Simulation summary

| crystal | space group | experiment | functional | strongest IR peak position [cm^-1] | intensity of the strongest infrared line [km/mol] | sum of IR intensities [km/mol] | largest ωLO among the polar modes [cm^-1] |
|---|---|---|---|---|---|---|---|
| 4H-AlN | - | AlN (wurtzite, P63mc): zone-centre LO phonon 917 cm⁻¹ (E1, low temperature, first-order Raman scattering) | r2SCAN | 670 | 1332 | 2080 | 917 |
| NiKCl3 | P63cm | - | r²SCAN+U and HSE06 | 255 | 177 | 572 | 284 |
| r-BS | - | - | r²SCAN+rVV10 and r²SCAN | 652 | 338 | 341 | 707 |
| SnSi2O6 | C2/c | - | r2SCAN | 797 | 1444 | 7222 | 1210 |
| BaMn3P3O12 | Imma | - | r²SCAN+U and HSE06 | 836 | 4305 | 16213 | 1183 |
| InMnBi2O6 | P1 | - | r²SCAN+U and HSE06 | 306 | 1208 | 9473 | 662 |
| LiNbO3-type ULiO3 | - | - | r²SCAN+U and HSE06 | 440 | 1790 | 6190 | 742 |
| RhCs2OCl5 | Cmcm | - | r²SCAN+rVV10 and HSE06 | 312 | 237 | 843 | 782 |
| Ag2GeS3 | Cmc21 | - | r2SCAN | 414 | 351 | 1532 | 438 |
| Cu2CoB2O6 | P21/c | - | r²SCAN+U and HSE06 | 1139 | 1650 | 8103 | 1564 |
| FeSO3 | Pnma | - | r²SCAN+U and HSE06 | 842 | 1015 | 3098 | 989 |
| AlScSe3 | Ama2 | - | r²SCAN+rVV10 and r²SCAN | 204 | 531 | 2030 | 434 |
| HgNa2O2 | I4/mmm | - | r2SCAN | 615 | 691 | 1344 | 709 |
| HfCa6O8 | Fm-3m | - | r2SCAN | 291 | 6552 | 10553 | 588 |
| InCu2YO4 | P-3m1 | - | r2SCAN | 351 | 2469 | 4026 | 725 |
| Al4CoZnO8 | F-43m | - | r²SCAN+U and HSE06 | 481 | 5975 | 10135 | 834 |
| CrLiRbO4 | P63 | - | r2SCAN | 918 | 1538 | 3369 | 993 |
| YBaGe4N7 | P63mc | - | r2SCAN | 644 | 2499 | 14201 | 861 |
| margarosanite (PbCa2Si3O9) | - | - | r2SCAN | 950 | 1240 | 10409 | 1072 |
| K3SbS4 | I-43m | - | r²SCAN+rVV10 and r²SCAN | 207 | 752 | 1525 | 378 |
| BaAlBO3F2 | P-62c | - | r2SCAN | 1287 | 1381 | 4773 | 1383 |
| elpasolite YNaCs2F6 | Fm-3m | - | r2SCAN | 391 | 949 | 2021 | 453 |
| GaScNiO4 | Imma | - | r²SCAN+U and HSE06 | 386 | 1311 | 5278 | 733 |
| InBiCa2O6 | P21/c | - | r2SCAN | 378 | 1001 | 7143 | 654 |